| Crystal | Symmetry | Case | Theory | Work function [eV] |
|---|---|---|---|---|
| tetragonal BaAu4In4 (211) surface | P42/nmc | - | r²SCAN | 4.0 |
| HfNiB2 | Cmcm | (111) surface, no spin | r²SCAN | 4.1 |
| Ti7Ta2O7N2 | Amm2 | (320) surface | r²SCAN | 3.6 |
| AcCdSbSe | Pmmn | (101) surface | r2SCAN+rVV10 | 4.5 |
| L12 yttrium trialuminide (211) surface | - | - | r²SCAN | 3.8 |
| spinel CuZr2S4 (111) surface | - | - | r²SCAN | 3.8 |
| tetragonal Ba2GaSnTaON2 (001) surface | P4/nmm | - | r²SCAN | 1.4 |
| monoclinic ScNb5C6 (10-1) surface | C2/m | - | r²SCAN | 3.5 |
| trigonal PdPtIn2 (0001) surface | P-3m1 | - | r²SCAN | 4.3 |
| ZrZn2Al | P4/mmm | (212) surface | GGA-PBEsol | 4.1 |
| hexagonal NpPt3 (10-12) surface | P63/mmc | - | GGA-PBEsol | 4.2 |
| monoclinic Lu2NiGe6 (221) surface | C2/m | no spin | r2SCAN+rVV10 | 4.2 |